DFT results

TcFeAl in I4mm; DFT-r2SCAN; misfit strain for the best symmetry-preserving match to Si(001): 6.5 %; smallest commensurate supercell area on Si(001) with at most 2% strain: 74 Å²; lattice mismatch strain with Si(001) for the best simple match that retains symmetry: 6.5 %; lattice mismatch strain with Si(001) at the best simple match: 6.5 %
Rh(100) on top of Sc2O3(100), coincidence cell 2; r2SCAN+rVV10 (remark: this method failed a lab check: work of separation); work of separation per unit area: 1.51 J/m^2
InGaO3(0001) on top of Na2HgO2(001), coincidence cell 2; r2SCAN+rVV10; work of separation per unit area: 0.497 J/m^2; d_min (film–substrate): 2.26 Å; dipole-induced potential shift at the interface: 0.518 eV
Cu(100) on top of HfO2(010) [Pbca]; r2SCAN+rVV10 (remark: this method failed a lab check: work of separation); work of separation per unit area: 1.52 J/m^2